tetragonal Mg2ZnWN4 (space group I-42m); r2SCAN meta-GGA; root-mean-square displacement of magnesium along the c axis at 298 K 0.075 Å; rms displacement of Mg perpendicular to c at 298 K 0.075 Å; root-mean-square displacement of zinc along the c axis at 298 K 0.085 Å; rms displacement of Zn perpendicular to c at 298 K 0.077 Å; root-mean-square displacement of tungsten along the c axis at 298 K 0.056 Å; rms displacement of W perpendicular to c at 298 K 0.055 Å
defect chalcopyrite ZnAl2Se4; r2SCAN meta-GGA; root-mean-square displacement of zinc along the c axis at 298 K 0.115 Å; rms displacement of Zn perpendicular to c at 298 K 0.110 Å; root-mean-square displacement of aluminum along the c axis at 298 K 0.095 Å; rms displacement of Al perpendicular to c at 298 K 0.099 Å; root-mean-square displacement of selenium along the c axis at 298 K 0.098 Å; rms displacement of Se perpendicular to c at 298 K 0.098 Å
MnInAlTe4 (space group I-4); r²SCAN+rVV10; root-mean-square displacement of manganese along the c axis at 298 K 0.135 Å; rms displacement of Mn perpendicular to c at 298 K 0.131 Å; root-mean-square displacement of indium along the c axis at 298 K 0.127 Å; rms displacement of In perpendicular to c at 298 K 0.125 Å; root-mean-square displacement of aluminum along the c axis at 298 K 0.116 Å; rms displacement of Al perpendicular to c at 298 K 0.130 Å
hexagonal YGaO3 (space group P63cm); r2SCAN meta-GGA; root-mean-square displacement of yttrium along the c axis at 298 K 0.069 Å; rms displacement of Y perpendicular to c at 298 K 0.057 Å; root-mean-square displacement of gallium along the c axis at 298 K 0.053 Å; rms displacement of Ga perpendicular to c at 298 K 0.069 Å; root-mean-square displacement of oxygen along the c axis at 298 K 0.067 Å; rms displacement of O perpendicular to c at 298 K 0.073 Å
orthorhombic YRhO3 (space group Pnma); r2SCAN meta-GGA; r.m.s. amplitude of vibration of yttrium parallel to the a axis at 298 K 0.060 Å; Y rms displacement from equilibrium along b, ⟨u_b²⟩^(1/2), at 298 K 0.076 Å; root-mean-square displacement of yttrium along the c axis at 298 K 0.068 Å; r.m.s. amplitude of vibration of rhodium parallel to the a axis at 298 K 0.051 Å; Rh rms displacement from equilibrium along b, ⟨u_b²⟩^(1/2), at 298 K 0.055 Å; root-mean-square displacement of rhodium along the c axis at 298 K 0.056 Å
CeTi2O6 (space group C2/c); r2SCAN meta-GGA; r.m.s. amplitude of vibration of cerium parallel to the a axis at 298 K 0.069 Å; Ce rms displacement from equilibrium along b, ⟨u_b²⟩^(1/2), at 298 K 0.088 Å; root-mean-square displacement of cerium along the c axis at 298 K 0.069 Å; r.m.s. amplitude of vibration of titanium parallel to the a axis at 298 K 0.076 Å; Ti rms displacement from equilibrium along b, ⟨u_b²⟩^(1/2), at 298 K 0.072 Å; root-mean-square displacement of titanium along the c axis at 298 K 0.068 Å
monoclinic SrSnSiO5 (space group C2/c); r2SCAN meta-GGA; r.m.s. amplitude of vibration of silicon parallel to the a axis at 298 K 0.061 Å; Si rms displacement from equilibrium along b, ⟨u_b²⟩^(1/2), at 298 K 0.061 Å; root-mean-square displacement of silicon along the c axis at 298 K 0.070 Å; r.m.s. amplitude of vibration of oxygen parallel to the a axis at 298 K 0.092 Å; O rms displacement from equilibrium along b, ⟨u_b²⟩^(1/2), at 298 K 0.078 Å; root-mean-square displacement of oxygen along the c axis at 298 K 0.090 Å
monoclinic ZrVO4F (space group C2/m); r2SCAN meta-GGA; r.m.s. amplitude of vibration of zirconium parallel to the a axis at 298 K 0.069 Å; Zr rms displacement from equilibrium along b, ⟨u_b²⟩^(1/2), at 298 K 0.069 Å; root-mean-square displacement of zirconium along the c axis at 298 K 0.076 Å; r.m.s. amplitude of vibration of vanadium parallel to the a axis at 298 K 0.067 Å; V rms displacement from equilibrium along b, ⟨u_b²⟩^(1/2), at 298 K 0.072 Å; root-mean-square displacement of vanadium along the c axis at 298 K 0.065 Å